Computed values

HSE06+D3(BJ) predicts that an atomically thin sheet of SbBO3 (space group P-1, #2) (thickness of 4 layers) has a calculated minimum direct band gap of 4.816 eV.
OFR2 gives BiSb3SeTe5 (space group Imm2) (remark: doubtful: it includes the strain energy of another functional's geometry) a formation enthalpy of -0.01 eV per atom.
hybrid DFT (HSE06) predicts that C incorporated on the N sublattice (site 2 of 3) in Hf3Zr2TiN6 (space group P-3m1, #164) (on 1 of 24 sublattice sites) has an average DOS within approximately ±0.4 eV of the Fermi level of 0.271 states/eV per atom.
TPSS gives a neutral Sc interstitial in ScFeSi (space group P4/nmm, #129) (pure-element reservoirs, 24-atom supercell) (remark: doubtful: it includes the strain energy of another functional's geometry) an energy of formation of 2.56 eV.
DFT (r2SCAN) gives neutral interstitial H in Ba3ZrCr2O9 (space group P-3m1, #164) (pure-element reservoirs, 30-atom supercell) (remark: doubtful: the cell's symmetry or starting geometry may have kept it from a lower structure) an energy of formation of 2.70 eV.
hybrid DFT (HSE06) predicts that BaY4In5(110) surface (space group P4/mmm, #123) (d_slab = 5.3 Å) (remark: doubtful) has an average DOS within approximately ±0.2 eV of the Fermi level of 0.508 states/eV per atom.
hybrid DFT (HSE06) predicts that a substitutional Pt dopant (12-fold site) in A15 tungsten (on 1 of 32 sublattice sites) has a substitution energy E_sub of -0.49 eV.
HSE03 gives LaCo2Ga5(010) surface (space group Immm, #71) (d_slab = 17.1 Å) (remark: doubtful: it includes the strain energy of another functional's geometry) a γ_surf of 1.32 J/m2.